Simulation summary

formula	symmetry	case	theory	remark	¹⁴N quadrupole coupling constant e²qQ/h [MHz]	spin-up minus spin-down electron count in the atom's Voronoi cell [electrons]
wurtzite aluminum nitride	P6$_3$mc	defect pair of a substitutional Ga impurity at the Al site and a substitutional S impurity at the N site (Ga$_\text{Al}$–S$_\text{N}$), charge 0, spin 1/2, about Cs symmetry, nucleus: N with 3 Al at 1.85 to 1.89 Å and 1 Ga at 1.96 Å, 1.96 Å from the atom with the most spin, mean of 2 alike	r2SCAN on HSE06 geometries	-	0.98	0.094
Si$_2$N$_2$O (disilicon dinitride oxide)	Cmc2$_1$	substitutional Co impurity at the Si site (Co$_\text{Si}$), charge +1, spin 3, about C1 symmetry, nucleus: N with 2 Si at 1.72 to 1.73 Å and 1 Co at 1.80 Å, 1.8 Å from the atom with the most spin	r2SCAN on HSE06 geometries	-	-0.51	0.466
cubic boron nitride	-	defect pair of a substitutional Mg impurity at the B site and a vacant N site (Mg$_\text{B}$–Va$_\text{N}$), charge +1, spin 1/2, about C3v symmetry, nucleus: N with 4 B at 1.48 to 1.61 Å, 1.48 Å from the atom with the most spin, mean of 3 alike	r2SCAN on HSE06 geometries	-	-0.51	0.020
beta-Si3N4	P63/m	Pd on Si's site, charge -1, spin 3/2, about Cs symmetry, nucleus: N with 2 Si at 1.66 to 1.67 Å and 1 Pd at 2.01 Å, 2.01 Å from the atom with the most spin, mean of 2 alike	r2SCAN on HSE06 geometries	the ground state is unsure	-2.04	0.257